- Mo3S5Te, atomically thin sheet: PBE calculated smallest direct gap 1.561 eV
- Sn2Ge2SSe3 (space group Pm), pressure: 2 GPa: PW91 calculated smallest direct gap 0.778 eV
- AlGaN2 (space group Cm): HSE06@PBE calculated smallest direct gap 4.244 eV
- SnGeSi2O8 (space group Pmmm), +1% uniaxial strain along [010]: revPBE+D3(BJ) calculated smallest direct gap 1.986 eV